## H-terminated Si(100)-(2×1) (one H per dimer atom), band of the skeletal bend at B bonded to two Cl and Si (mixed with the skeletal bend at Si bonded to B and three Si; motion of the slab's own bonds; one mode per cell) at the reacting site after the step Si-H* + BCl3 → Si-BCl2* + HCl, lateral cell size 1.2 nm²
rev-vdW-DF2 results
remark: not checked against measurements; the product may have lower forms; less sure, as it couples to atoms that were held
absolute IR intensity A per cell (E-field perpendicular to the surface): 0.0 km/mol

## amorphous SiO₂ surface with 4.1 OH groups per nm², band of the bend of OH bonded to Si (one mode per cell) at the reacting site after the step O-H* + SiMe3Cl → O-SiMe2Cl* + CH4, lateral cell size 1.5 nm²
DFT (PBEsol) results
remark: not checked against measurements; one small patch, and a learned potential made the glass; the product may have lower forms; rough, from few k-points
IR intensity per cell summed over both in-plane directions: 46 km/mol

## hydroxylated monoclinic HfO2(-111), with 2.3 terminal OH and 2.3 bridging OH per nm², band of the O-H stretch of hydrogen-bonded OH bonded to two Hf (one mode per cell) at the reacting site before the step O-H* + SiMe3Cl → O-SiMe3* + HCl, 1.3 nm² cell
DFT (PBEsol) results
remark: not checked against measurements
absolute IR intensity A per cell (E-field perpendicular to the surface): 47 km/mol

## H-covered 4H-SiC(000-1) with bilayer steps, band of the Si-H stretch of SiH3 bonded to Si (3 modes per cell) at the reacting site after the step SiH2(g) + H* → SiH3* (at a surface Si atom at a step's edge; with very narrow terraces), 2.6 nm² cell
DFT (PBEsol) results
remark: not checked against measurements; the product may have lower forms
absolute IR intensity A per cell (E-field perpendicular to the surface): 38 km/mol